Computed values

β-Si3N4(0001) with 6.0 NH2 and 6.0 NH per nm², band of the symmetric Si-N stretch of NH bonded to two Si (mixed with the skeletal bend at Si bonded to C, N and two O; antisymmetric Si-O stretch of O bonded to C and Si; the higher in wavenumber of 2 such; one mode per cell) at the reacting site after the step N-H* + Si(nPr)(OMe)3 → N-Si(nPr)(OMe)2* + MeOH, 1.5 nm² cell by rev-vdW-DF2 (remark: such values missed their lab check in r2SCAN+rVV10; the product may have lower forms) => harmonic frequency 789 cm-1
amorphous In-Ga-Zn oxide (In:Ga:Zn = 5:1:6), O atom (bonded to 3 In and 1 Zn; 3.82 Å from the defect) at an O vacancy (charge 0; the missing O was bonded to 3 In; nearest metals In at 1.5 Å, In at 2.2 Å, In at 2.6 Å, In at 3.5 Å and Zn at 3.5 Å) by DFT (r2SCAN) (remark: not checked against measurements; a learned potential made the glass; includes a lasting rearrangement of the glass; with the core hole its sign may differ) => O 1s BE shift (initial state only) vs. mean O BE of the defect-free film 0.09 eV, O 1s BE shift (initial state only, same atom, defective minus pristine) 0.13 eV
rhombohedral lanthanum aluminate (space group #167), nickel interstitial by r²SCAN with HSE06 band edges (remark: not converged with the cell's size; a lower state may be missing; less sure for a partly filled d or f shell; r2SCAN misplaces the host's 4f levels; the carriers may be the host's own; a charge may not be stable; the host's gap may be too narrow) => transition level ε(+2/+3) measured from the VBM 0.46 eV, transition level ε(+2/+3) measured down from the CBM 4.86 eV
amorphous oxide of Ga and Zn in the atomic ratio 1:2, Zn atom (bonded to 3 O at 1.86 to 1.93 Å), defect-free, quenched sample 5 by DFT (r2SCAN) (remark: such values missed their lab check; a learned potential made the glass) => ⁶⁷Zn quadrupolar coupling constant C_Q 56.6 MHz, asymmetry parameter of the nuclear quadrupole interaction 0.17
interstitial H in amorphous In2O3 (in cells of 150 atoms), 150-atom sample no. 3 by DD-PBE0 (remark: a learned potential made the glass; the activation energy is too high, to judge by measurements on In-Ga-Zn oxides) => long-range migration barrier from the lowest-energy site, charge state +1 1.26 eV
amorphous In-Ga oxide (In:Ga = 1:5), H atom (neighbours Ga at 1.66 Å (which has 4 O), Ga at 2.07 Å (5 O); nearest O at 2.46 and 2.68 Å) at an O vacancy holding two H (charge 0; as two H on metals; the missing O was bonded to 3 Ga; nearest metals Ga at 2.0 Å, Ga at 2.1 Å, Ga at 2.5 Å, Ga at 3.4 Å and In at 3.5 Å) by HSE06 on r²SCAN geometries (remark: such values missed their lab check, which had only other elements; a learned potential made the glass) => C_Q(²H) 0.050 MHz, asymmetry parameter of the nuclear quadrupole interaction 0.50
alpha-alumina (space group #167), chlorine–fluorine complex (Cl_{O}–F_{O}), charge -1, spin 1/2, about C1 symmetry, nucleus: O with 4 Al at 1.79 to 2.02 Å, 2.67 Å from the atom with the most spin by hybrid DFT (HSE06) (remark: this charge is never the stable one) => net p-electron spin within the atom's projector augmented-wave sphere 0.049 electrons
an adlayer of OH on Al-terminated NiAl(100), 1.0 nm² cell by RPBE//rev-vdW-DF2 (remark: not checked against measurements) => adsorbate formation energy averaged over the layer, 1.0 nm⁻², with chemical potentials set by H2O(g) and H2(g) -1.51 eV, adsorbate formation energy averaged over the layer, 4.0 nm⁻², with chemical potentials set by H2O(g) and H2(g) -1.50 eV, adsorbate formation energy averaged over the layer, 6.0 nm⁻², with chemical potentials set by H2O(g) and H2(g) -1.48 eV, adsorbate formation energy averaged over the layer, 8.0 nm⁻², with chemical potentials set by H2O(g) and H2(g) -1.39 eV, adsorbate formation energy averaged over the layer, 10.0 nm⁻², with chemical potentials set by H2O(g) and H2(g) -1.36 eV, adsorbate formation energy averaged over the layer, 12.1 nm⁻², with chemical potentials set by H2O(g) and H2(g) -1.33 eV
oxygen vacancy (V_O) close to the interface of gallium-terminated GaAs(001) with HfO2, 3.5 Å into the amorphous HfO2 from interface 2, the lower cation-terminated (001) face of GaAs against HfO2, at a site bonded to 2 Hf by hybrid DFT (HSE06) (remark: one site in one model; one charge is only metastable; includes a wider rearrangement of the stack; the defect moves or rebonds away from this site; a lower structure may be missing; this method missed its lab check) => defect transition level (+2/+1) above EV of GaAs 2.53 eV, trap level (+2/+1) below EC of GaAs -1.28 eV, ε(+2/+1) − E_VBM, a-HfO2 4.70 eV, Ec − E(+2/+1), amorphous HfO2 0.85 eV, defect transition level (+2/0) above EV of GaAs 2.28 eV, trap level (+2/0) below EC of GaAs -1.03 eV
bare β-Ga2O3(010), reaction H2 → H* + H* (dissociative adsorption), 1.37 nm² cell by rev-vdW-DF2//r²SCAN+rVV10 (remark: r2SCAN+rVV10 missed its lab check on barriers) => barrier height referenced to the adsorbed state 0.06 eV, apparent barrier referenced to separated reactants -0.12 eV
ordered Hf0.5Zr0.5O2 (space group #7), carbon atom occupying an oxygen lattice site, on the O site with 2 Hf + 2 Zr neighbours at a mean 2.19 Å, net spin 1 μB at charge -1 and 0 μB at charge -2 by r²SCAN + one-dimensional multiphonon theory with HSE06 coupling (remark: one charge is never the lowest (negative U); the host also self-traps holes; from an extrapolated curve; other routes probably dominate; such values missed their lab check badly, and real capture can be far faster) => hole-capture cross section of the -2 charge state at 300 K, direct multiphonon process 5.2e-19 cm²
ordered AlSb0.5As0.5 (space group #115), carbon atom occupying an aluminum lattice site, an ordered alloy by hybrid DFT (HSE06) (remark: this method missed its lab check on levels) => PL band width W(300 K) for hole capture by the 0 state 0.23 eV
isolated slab with 6 metal-atom layers built from bulk antipolar Pbca HfO2 in the (100) orientation, indexed on a 10.0 × 5.2 × 5.0 Å cell, with 2 NH3 taken up on each face per 26 Å² cell by PBEsol on r²SCAN+rVV10 geometries (remark: not checked against measurements) => surface energy (mean of both faces, relative to the crystal and free NH3 at 0 K) 0.37 J m⁻², energy measured from the monoclinic (P21/c) bulk and a reservoir of free NH3 at 0 K 144.4 meV per cation
wurtzite AlN (space group P63mc), Y on Al's site next to interstitial N, charge +1, spin 1, about C1 symmetry, nucleus: N with 1 N at 1.25 Å, 2 Al at 1.88 to 1.95 Å and 1 Y at 2.39 Å, part of the defect, 1.25 Å from the atom with the most spin by r²SCAN on HSE06 geometries (remark: in a test radical the isotropic part was over 25% off the all-electron value) => ¹⁴N isotropic hyperfine coupling constant 15.8 MHz, nitrogen-14 anisotropic hyperfine parameter (A∥ − a)/2 -9.53 MHz
gaseous GeHEt2, name: diethylhydridogermanium by binary-encounter-Bethe (BEB) theory on G0W0 levels//ωB97X-D3(BJ) (remark: not checked against measurements) => position of the maximum in the electron ionisation cross-section 66 eV
amorphous oxide of Ga and Zn in the atomic ratio 5:1, Zn atom (bonded to 4 O at 1.91 to 2.07 Å), defect-free, quenched sample 3 by HSE06 on r²SCAN geometries (remark: such values missed their lab check; a learned potential made the glass) => ⁶⁷Zn quadrupolar coupling constant C_Q -14.0 MHz
amorphous oxide of Ga and Zn in the atomic ratio 1:5, Zn atom (bonded to 3 O and 1 H; to 4 O without the defect; 1.70 Å from the defect) at interstitial H (charge -1; as H on metal; nearest metals Zn at 1.6 Å, Zn at 1.7 Å, Zn at 2.4 Å, Zn at 2.4 Å and Zn at 3.0 Å) by HSE06 on r²SCAN geometries (remark: such values missed their lab check; a learned potential made the glass; usually not the lowest form at this charge) => ⁶⁷Zn quadrupolar coupling constant C_Q 13.7 MHz
bare Al(111) surface, C atom (in C11H10Co2O5; bonded to H, C and 2 Co) of the adsorbed product of the step CCTBA → CO* + C11H10Co2O5* (CCTBA dissociates at its Co-C bond), coverage 0.91 per nm² by PBEsol ΔSCF on r²SCAN+rVV10 geometries (remark: its lab check passed, but had no case like this; the product may have lower forms; a charge-transfer final state, so the main line may lie higher) => C 1s core-level binding energy relative to EF (calibrated against one experimental peak) 284.40 eV
amorphous multicomponent oxide with In, Ga and Zn cations in a mole ratio of 2:1:3, O atom (neighbours Zn at 2.06 Å (which has 6 O), In at 2.10 Å (5 O), Zn at 2.11 Å (5 O), In at 2.37 Å (6 O)), defect-free, quenched sample 2, 1 eV broadening, energy scale calibrated to ZnO's measured peak by r²SCAN with half a core hole (remark: not checked against measurements; a learned potential made the glass) => σ_peak (O K-edge absorption, 1st of 2 peaks) 0.94 Mb, cross section at the 2nd of 2 maxima in the O K-edge NEXAFS 0.83 Mb
a Ga dangling bond (backed by three N) near the interface of Si3N4 on the polar faces of Al0.25Ga0.75N, 0.6 Å into the Al0.25Ga0.75N from interface 1, the metal face, (0001), of Al0.25Ga0.75N against Si3N4, total charge 0, reaction: Ga• + H2 → Ga-H + H by hybrid DFT (HSE06) (remark: one path at one site in one model; an end point may not be fully relaxed; not checked against measurements) => ΔE_rxn (separated reactants → separated products) 1.05 eV
Zn2SnO4 (P4122) with 12.5% of the Sn sites occupied by Ge (1.5×10²¹ cm⁻³), periodic array of neutral dopants, at the undoped r2SCAN lattice, no spin-orbit coupling by DFT (r2SCAN) (remark: not checked against measurements) => conduction band velocity renormalization v/v_undoped at the nominal Fermi level for one electron per dopant (corrected for Brillouin-zone folding) 1, fraction of spectral weight remaining in the unfolded conduction band at the one-electron-per-dopant filling level 99 %, projection of the conduction band onto Ge atoms at the Fermi energy for one electron per dopant atom 2.0 %, CB weight on replaced host atom (undoped, at EF for n = N_dopant) 2.7 %
amorphous multicomponent oxide with In, Ga and Zn cations in a mole ratio of 1:3:6, O atom (bonded to 4 Zn; 2.71 Å from the defect) at an O vacancy holding two H (charge +2; as one H on metal and a hydroxyl; the missing O was bonded to 3 In and 1 Zn; nearest metals In at 2.2 Å, In at 2.4 Å, Zn at 2.5 Å, In at 3.1 Å and In at 3.2 Å) by DFT (r2SCAN) (remark: such values missed their lab check; a learned potential made the glass) => C_Q (e²qQ/h) of ¹⁷O 2.42 MHz, asymmetry parameter of the nuclear quadrupole interaction 0.58
amorphous InGaZnO4 surface carrying 6.9 × 10¹⁴ OH/cm², band of the Ga-O stretch of OH bonded to Ga (the lower in wavenumber of 2 such; one mode per cell) at the reacting site after the step O-ZrCl3* + H2O → O-ZrCl2(OH)* + HCl (earlier: ZrCl4 binds at O-H and loses Cl as HCl), 1.2 nm² cell by DFT (PBEsol) (remark: one small patch, and a learned potential made the glass; other bonds also changed, which the equation doesn't show; the product may have lower forms) => average bond length for the stretching mode 1.816 angstrom
Ir(hfac)* → Ir* + hfac* over Ir(100), hfac being hexafluoroacetylacetonate, hfac: hexafluoroacetylacetonate by optB88-vdW//rev-vdW-DF2 (remark: the same calculation in rev-vdW-DF2 missed its lab check; an earlier saddle may be higher; no saddle was found on the path) => barrier along the proposed path, relative to the adsorbed reactant 0.75 eV
hexagonal boron nitride, silicon–vacancy complex (Si_{B}–V_{N}), at the measured lattice, charge -1, spin 1/2, about C2 symmetry, nucleus: B with 2 N at 1.43 to 1.48 Å and 1 Si at 1.96 Å, 1.96 Å from the atom with the most spin, mean of 2 alike by PBEsol on HSE06 geometries => isotropic component of the boron-11 hyperfine interaction 43.3 MHz, axial part b of the boron-11 hyperfine tensor (where A∥ = a + 2b) 12.3 MHz, nuclear quadrupole coupling constant of ¹¹B 3.40 MHz, spin density integrated over the atom's Voronoi cell 0.171 electrons
one Cd atom on free-standing monolayer 1H-MoTe2 with O in place of one Te of the upper face, where it lands from below by r²SCAN+rVV10 => Bader charge of Cd 0.05 e, atomic moment of cadmium by Hirshfeld analysis 0.00 Bohr magnetons, spin moment of the whole cell (N↑ − N↓) 0.0 Bohr magnetons, closest Cd–Te distance 3.61 angstrom
amorphous In-Ga-Zn oxide (In:Ga:Zn = 4:1:1), O atom (bonded to 4 In; 3.35 Å from the defect) at an O vacancy (charge 0; the missing O was bonded to 4 In; nearest metals In at 1.8 Å, In at 2.0 Å, In at 2.4 Å, In at 2.7 Å and In at 3.6 Å) by DFT (r2SCAN) (remark: not checked against measurements; a learned potential made the glass; it may ionize in a larger cell; with the core hole its sign may differ) => O 1s BE shift (initial state only) vs. mean O BE of the defect-free film -0.22 eV, O 1s BE shift (initial state only, same atom, defective minus pristine) -0.01 eV
Mn at the (21-31) twin boundary in hcp Ru, substituting for Ru, 1.07 solute atoms per nm² by PBEsol + Landauer transport (remark: the same calculation in r2SCAN missed its lab check on pure metals' clean boundaries; what a magnetic solute adds depends strongly on the functional; may not be converged) => solute-induced increase in specific grain boundary resistance 0.018 fΩ m², resistance–area product (RA) 0.785 fΩ m², ⟨R⟩, average electron reflection probability 54.3 %, Landauer conductance per unit area 0.6909 ×10¹⁵ S/m²
α-quartz silica, hafnium–tin complex (Hf_{Si}–Sn_{Si}), charge -1, spin 1/2, about C1 symmetry, nucleus: Si with 4 O at 1.59 to 1.64 Å, 3.03 Å from the atom with the most spin by DD-PBE0 on HSE06 geometries (remark: a lower, rearranged state exists) => spin density integrated over the atom's Voronoi cell 0.001 electrons
O vacancy with added N near the amorphous HfO2/amorphous SiO2 interface, 2.0 Å into the amorphous HfO2 from interface 1 by DFT (r2SCAN) (remark: one site in one model; the defect moves or rebonds away from this site; a lower structure may be missing; the passivant doesn't stay bonded at the defect; an unsure charge correction; not checked against measurements) => nitrogen binding energy (positive when bound, relative to the free atom) for EF at the top of the valence band of amorphous HfO2 2.84 eV
germanium (Ge), vanadium interstitial, at the measured lattice, charge +1, spin 2, about Td symmetry, nucleus: V with 10 Ge at 2.57 to 2.87 Å, part of the defect and with the most spin by PBEsol on HSE06 geometries (remark: not a gapped ground state in this method) => spin density integrated over the atom's Voronoi cell 2.442 electrons
4H-SiC (space group P63mc), B on Si's site next to Be on Si's site, 4H polytype, charge 0, spin 1/2, on the hexagonal site of Si and the hexagonal site of Si, about C1 symmetry, nucleus: C with 1 Be at 1.81 Å and 3 Si at 1.86 Å, 3.07 Å from the atom with the most spin by hybrid DFT (HSE06) (remark: the cell is far too small for this state) => smallest-magnitude principal value of the ¹³C hyperfine tensor -0.55 MHz, ¹³C hyperfine tensor eigenvalue with the second-largest absolute value -0.64 MHz, largest-magnitude principal value of the ¹³C hyperfine tensor 18.1 MHz, core contribution to A_iso(¹³C) -7.14 MHz